The (110) surface plane of Zr$_{2}$AuAg intermetallic (space group P4/mmm) (8.6 Å thick) was studied in HSEsol+SOC, where its vacuum work function equals 3.8 eV.
The (100) surface of ZrWCoSi2 (space group I-4m2) (5.6 Å film) was studied in HISS (remark: doubtful), where its vacuum work function equals 4.5 eV.
Within PBEsol, the (11-20) surface of LaNiSi2 (space group R-3m) (5.9 Å film) is found to have a vacuum work function of 3.7 eV.
Within r2SCAN, a Bi dopant on a Se site (site 7 of 7) in a sheet of SSe$_{7}$Sn$_{4}$ (1 out of 21) (remark: doubtful) is found to have a vacuum work function of 5.8 eV.
A thin (100)-oriented layer of CaZn$_{2}$Al$_{2}$ intermetallic (thickness of about 8 Å, with substitution of the outermost Al by Ge) was studied in LDA, where its vacuum work function equals 4.0 eV.
Within AM05, the (10-10) surface plane of rhombohedral barium bismuthate (5.3 Å thick) is found to have a vacuum work function of 4.5 eV.
The (11-20) surface of LaPtAs (space group P-6m2) (4.3 Å film) was studied in N12, where its vacuum work function equals 3.2 eV.
The (11-20) surface of ZrInSeS (space group R3m) (5.4 Å film) was studied in LDA (remark: doubtful), where its vacuum work function equals 4.2 eV.